First-principles data

We ran DFT-PBEsol on hafnium zirconate (HfZrO4) in No. 65 and found that its volume is 12.5 Å³ per atom.

When MoSi2-type AlAu2 (+2% isotropic strain within the (110) plane) is calculated with mBEEF, the volume is 16.1 Å³ per atom.